Calculated properties

[ωB97M-V/SMD//B3LYP-D4] first transition state in the aqueous cleavage of the Nb-N bond of NbO(OH)2-NHNbO(OH)2 (a cluster model of the oxidised surface of a nitride of Nb) by HF with H3O⁺, 3 further explicit waters, etchant at 1 mol/L, its parts already together, a path on which the metal first binds the new group; at this point: Nb-F forms and H transfer: WBI(Nb–N_leaving) = 0.45, bond order (Wiberg) of the nascent Nb–F bond = 0.05